* ordered Sc$_{0.25}$Al$_{0.75}$N (Amm2): r2SCAN electronic dielectric permittivity ε$_{el}$ (r2SCAN meta-GGA) 4.92
* ScMo$_2$C$_2$H (Imm2): r2SCAN theoretical density 6.51 g/cc, E$_{hull}$ (compound itself excluded from the hull) 29 meV/atom, cohesive energy 5.87 eV/atom, density of states at the Fermi level 0.48 per eV per atom
* PrMo$_2$Si$_2$C (P4/mmm), (1 1 2)-oriented surface: r2SCAN surface energy 1.8 J m-2
* D03 Ni$_3$Sn: r2SCAN theoretical density 9.71 g/cc, E$_{hull}$ (compound itself excluded from the hull) 56 meV/atom, cohesive energy 4.38 eV/atom, density of states at the Fermi level 0.65 per eV per atom
* CdGa4ON4 (R3m): r2SCAN calculated direct gap E$_g$^dir 1.41 eV
* lithium zinc phosphide (Li$_{10}$ZnP$_4$) (P$\bar{4}$3m): r2SCAN net spin moment 0.0 μ_B/atom
* cobalt boride (Co$_3$B$_4$) (P$\bar{4}$m2): r2SCAN maximum on-site magnetic moment 1.30 μ_B, saturation magnetic polarisation J$_s$ 0.00 T, unsigned degree of spin polarisation at E$_F$ 0.00 %, energy gain of the FM state over the most stable alternative spin configuration -64 meV per magnetic atom
* B$_9$C$_2$N$_9$ (R3m): r2SCAN E$_{form}$ -1.1 eV/atom
* scandium aluminum phosphide (ScAl$_7$P$_8$) (P$\bar{4}$m2): r2SCANh net spin moment 0.0 μ_B/atom
* Cs7O2I3 (Cmmm), (111) surface: r2SCAN+rVV10 surface energy 0.3 J m-2
* sodium lithium manganese fluoride (Na$_2$LiMnF$_5$) (Ima2), (0 1 1)-oriented surface: r2SCAN+U surface energy 0.5 J m-2
* Tl$_2$CuBrCl$_2$ (Cmmm): Meep, on r2SCAN with the gap of HSE06 wire-grid polarizer extinction ratio at 193 nm 36.1 dB, wire grid polarizer transmission (193 nm) 28 %